{"compound": "unsupported (100) nanosheet comprising 8 cationic layers of orthorhombic Pca21-ZrO2", "system": "polar axis c, with 2 H2O taken up on each face per 26 Å² cell", "method": "r²SCAN+rVV10", "remark": "not checked against measurements", "cation interlayer relaxation Δd_1,2 vs. bulk (counted from the surface inward, top and bottom averaged) [%]": 0.9, "cation interlayer relaxation Δd_2,3 vs. bulk (counted from the surface inward, top and bottom averaged) [%]": 0.1, "cation interlayer relaxation Δd_3,4 vs. bulk (counted from the surface inward, top and bottom averaged) [%]": 0.1, "cation interlayer relaxation Δd_4,5 vs. bulk (counted from the surface inward, top and bottom averaged) [%]": 0.1}
{"compound": "a free-standing (010) film of 3 cation layers cut from polar orthorhombic (Pca21) Hf0.5Zr0.5O2", "system": "polar axis c, Hf and Zr in alternate planes, bare", "method": "r²SCAN+rVV10", "remark": "this method missed its lab check; it may have no barrier to the lower form; only metastable", "relative change in interlayer spacing from the bulk value for cation layers 1 and 2 (layer 1 at the face with the higher vacuum level) [%]": 0.6, "relative change in interlayer spacing from the bulk value for cation layers 2 and 3 (layer 1 at the face with the higher vacuum level) [%]": -3.2}
{"compound": "a free-standing (10-10) film of 8 cation layers cut from wurtzite (P63mc) ZnO", "system": "bare", "method": "r²SCAN+rVV10", "remark": "this method missed its lab check", "cation interlayer relaxation Δd_1,2 vs. bulk (counted from the surface inward, top and bottom averaged) [%]": -3.4, "cation interlayer relaxation Δd_2,3 vs. bulk (counted from the surface inward, top and bottom averaged) [%]": -0.4, "cation interlayer relaxation Δd_3,4 vs. bulk (counted from the surface inward, top and bottom averaged) [%]": -0.1, "cation interlayer relaxation Δd_4,5 vs. bulk (counted from the surface inward, top and bottom averaged) [%]": 0.0}
{"compound": "unsupported (111) nanosheet comprising 5 cationic layers of orthorhombic Pca21-HfO2", "system": "polar axis c, with 1 HCl taken up on each face per 45 Å² cell", "method": "r²SCAN+rVV10", "remark": "not checked against measurements", "percent change in the distance between cation planes 1 and 2 with respect to the bulk (counting from the positively polarized surface) [%]": 0.6, "percent change in the distance between cation planes 2 and 3 with respect to the bulk (counting from the positively polarized surface) [%]": 0.7, "percent change in the distance between cation planes 3 and 4 with respect to the bulk (counting from the positively polarized surface) [%]": 1.1, "percent change in the distance between cation planes 4 and 5 with respect to the bulk (counting from the positively polarized surface) [%]": 0.4}
{"compound": "unsupported (101) slab of rutile TiO2 (space group P42/mnm) containing 6 cation layers", "system": "2×1 cell, with 1 × (O replaced by 2 F) on each face per 50 Å² cell", "method": "r²SCAN+rVV10", "remark": "not checked against measurements", "cation interlayer relaxation Δd_1,2 vs. bulk (counted from the surface inward, top and bottom averaged) [%]": -3.3, "cation interlayer relaxation Δd_2,3 vs. bulk (counted from the surface inward, top and bottom averaged) [%]": 2.5, "cation interlayer relaxation Δd_3,4 vs. bulk (counted from the surface inward, top and bottom averaged) [%]": -1.6}
{"compound": "a free-standing (100) film of 4 cation layers cut from rutile (P42/mnm) SnO2", "system": "bare", "method": "r²SCAN+rVV10", "remark": "this method missed its lab check", "cation interlayer relaxation Δd_1,2 vs. bulk (counted from the surface inward, top and bottom averaged) [%]": 1.1, "cation interlayer relaxation Δd_2,3 vs. bulk (counted from the surface inward, top and bottom averaged) [%]": 0.1}